[r2SCAN+rVV10] bare Cu(111), reaction Ru(EtCp)2 → C14H17Ru* + H* (by C-H scission; Ru(EtCp)2 = bis(ethylcyclopentadienyl)ruthenium) at a full inhibitor layer of 1,2,4-triazole (bound by triazole → C2H2N3* + ½ H2; 5.4 per nm²), less one molecule per cell,, 1.48 nm² cell (remark: not checked against measurements; an unconfirmed saddle; the inhibitors move aside, over an unknown barrier): transition-state energy (relative to the separated reactants) = 1.33 eV, activation barrier (from the adsorbed state) = 2.09 eV, shift of the transition-state energy by the inhibitor (inhibited less uninhibited surface, each at its best site) = 1.37 eV
[transition-state theory on rev-vdW-DF2//r2SCAN+rVV10] bare TiN(100) slab, reaction Ru(EtCp)2 → C14H17Ru* + H* (by C-H scission, on the surface's metal atoms; Ru(EtCp)2 = bis(ethylcyclopentadienyl)ruthenium) at a full inhibitor layer of methanesulfonic acid (bound by MeSO3H → CH3SO3* + ½ H2; 5.6 per nm²), 1.78 nm² periodic slab, gas held at 10 Pa (remark: not checked against measurements; a surface atom is drawn up, over an unknown barrier; from a constrained structure, not a true saddle; its electronic state is in doubt; the final products' energy is unknown; with estimated vibrations): log10 of the net rate per site in s⁻¹, ignoring competing reactions (150 °C) = -74.3, log10 of the net rate per site in s⁻¹, ignoring competing reactions (250 °C) = -60.3, log10 of the net rate per site in s⁻¹, ignoring competing reactions (350 °C) = -50.7
[transition-state theory on ωB97M-V//r2SCAN+rVV10] amorphous HfO2 surface with an OH density of 6.7 nm⁻², (cyclopentadienyl)tris(dimethylamido)hafnium adsorbed on a full inhibitor layer of octylphosphonic acid (bound by OctPO3H2 + OH* → PC8H17O3* + H* + H2O; 5.0 per nm²), less one molecule per cell,, A = 1.19 nm² per cell (remark: not checked against measurements; one patch of a glass that a learned potential made; the reference layer relaxed to a lower form; with estimated vibrations): Arrhenius activation energy of molecular desorption (250 °C) = 0.76 eV, log10 of the rate constant of molecular desorption in s⁻¹ (150 °C) = 10.0, log10 of the rate constant of molecular desorption in s⁻¹ (250 °C) = 11.8, log10 of the rate constant of molecular desorption in s⁻¹ (350 °C) = 12.9
[r2SCAN+rVV10] clean Ru(0001), H2 adsorbed on a full inhibitor layer of 1-hexyne (bound by BuCCH → C6H9* + ½ H2; 6.3 per nm²), A = 1.57 nm² per cell: shortest distance from the molecule's H to the surface's H = 2.62 Å, net Bader charge of the adsorbed molecule = 0.00 e
[transition-state theory on HSE06-D3(BJ)//r2SCAN+rVV10] amorphous Al2O3 with 7.2 × 10¹⁴ F atoms/cm², reaction HfCl4 → HfCl3* + Cl* at a full inhibitor layer of (dimethylamino)trimethylsilane (bound by SiMe3(NMe2) → SiMe3(NMe2)*; 0.9 per nm²), 1.11 nm² periodic slab, gas held at 10 Pa (remark: not checked against measurements; from a constrained structure, not a true saddle; one patch of a glass that a learned potential made; the slab has a lower form; with estimated vibrations): log10 of the rate constant of the reaction from the adsorbed state in s⁻¹ (250 °C) = 6.5
[optB88-vdW//r2SCAN+rVV10] amorphous SiO2 surface with an OH density of 4.1 nm⁻², H2 adsorbed on a full inhibitor layer of octylphosphonic acid (bound by OctPO3H2 + OH* → PC8H18O3* + H2O; 4.1 per nm²), A = 1.45 nm² per cell (remark: r2SCAN+rVV10 missed its lab check on layers' densities and losses; one patch of a glass that a learned potential made; the reference surface relaxed to a lower form; the slab has a lower form): molecular adsorption energy (negative if bound) = -0.09 eV
[transition-state theory on rev-vdW-DF2//r2SCAN+rVV10] clean W(110), reaction MoF6 → MoF5* + F* at a full inhibitor layer of butanethiol (bound by BuSH → C4H9S* + ½ H2; 6.1 per nm²), 1.48 nm² periodic slab, gas held at 10 Pa (remark: not checked against measurements; each molecule is taken to wait as the bound ion; from a constrained structure, not a true saddle; other bonds change too; the adsorbed precursor is ionized, so this holds only at about one per cell; the inhibitors move aside, over an unknown barrier; the top may be a constrained point on the way into the layer; with estimated vibrations): log10 of the net rate per site in s⁻¹, ignoring competing reactions (250 °C) = -10.5, log10 of the net rate per site in s⁻¹, ignoring competing reactions (400 °C) = -7.6, log10 of the net rate per site in s⁻¹, ignoring competing reactions (550 °C) = -6.4
[transition-state theory on ωB97M-V//r2SCAN+rVV10] NH2/NH-terminated amorphous Si3N4 (4.3 NH2/nm², 4.3 NH/nm²), reaction Mo(CO)6 → Mo(CO)5* + CO at a full inhibitor layer of octylphosphonic acid (bound by OctPO3H2 + NH2* → PC8H18O3* + NH3; 4.3 per nm²), less one molecule per cell,, 1.16 nm² periodic slab, gas held at 10 Pa (remark: not checked against measurements; a structure isn't fully relaxed; from a constrained structure, not a true saddle; its edge-sharing tetrahedra may be unusually reactive; one patch of a glass that a learned potential made; the final products' energy is unknown; the reference layer relaxed to a lower form; the slab has a lower form; with estimated vibrations): log10 of the net rate per site in s⁻¹, ignoring competing reactions (150 °C) = -66.2, log10 of the net rate per site in s⁻¹, ignoring competing reactions (250 °C) = -53.6, log10 of the net rate per site in s⁻¹, ignoring competing reactions (350 °C) = -45.0
[transition-state theory on optB88-vdW//r2SCAN+rVV10] wz-CoO(0001) with 5.7 bridging OH nm⁻², as a model of the native oxide on cobalt, reaction [C2H3O2]* + MoCl5 → Cl* + [C2H3O2]MoCl4* at a full inhibitor layer of acetic acid (bound by AcOH + OH* → C2H3O2* + H2O; 5.7 per nm²), 1.40 nm² periodic slab, gas held at 10 Pa (remark: not checked against measurements; from a constrained structure, not a true saddle; its electronic state is in doubt; the adsorbed precursor is ionized, so this holds only at about one per cell; the top may be a constrained point on the way into the layer; this method nearly closes the oxide's gap; with estimated vibrations): Arrhenius activation energy of the reaction from the adsorbed state (400 °C) = 1.32 eV, log10 of the rate constant of the reaction from the adsorbed state in s⁻¹ (400 °C) = 2.2, log10 of the forward rate per site in s⁻¹, ignoring the reverse reaction (400 °C) = -3.0
[transition-state theory on optB88-vdW//r2SCAN+rVV10] clean Ir(111), reaction SiC5H14N* → SiC4H12N* + CH* + H* at a full inhibitor layer of (dimethylamino)trimethylsilane (bound by SiMe3(NMe2) → SiC5H14N* + ½ H2; 1.9 per nm²), A = 1.59 nm² per cell (remark: r2SCAN+rVV10 missed its lab check on layers' densities and losses; with estimated vibrations): Arrhenius activation energy of the forward reaction (250 °C) = 0.54 eV, log10 of the rate constant of the forward reaction in s⁻¹ (250 °C) = 7.9, log10 of the forward rate per site in s⁻¹, ignoring the reverse reaction (250 °C) = 7.9